At the r2SCAN level, V2CN [P6_3/mmc] shows a formation energy of -0.86 eV/atom.

At the r2SCAN level, IrO2 [Pnma] shows a formation energy of -0.78 eV/atom. Measurements on IrO2 (P42/mnm) find a formation enthalpy of -241.5 kJ/mol (298 K).

At the r²SCAN+rVV10 level, Ti(CO3)2 [P21/c] shows a formation energy of -2.02 eV/atom.

According to r²SCAN+U, NiAlTaO6 [Pbcn] has a formation energy of -2.40 eV/atom.

At the r2SCAN level, Co4Mg3Ge3 [P4/mmm] shows a formation energy of 0.01 eV/atom.

At the HSE06 level, K8Sr2Re3O24As3 [P3] shows a formation energy of -1.88 eV/atom.

According to r2SCAN, HfGaN2 [C2/m] has a formation energy of -1.25 eV/atom.

According to r²SCAN+U, TiNiBaO4 [Fmm2] has a formation energy of -2.76 eV/atom.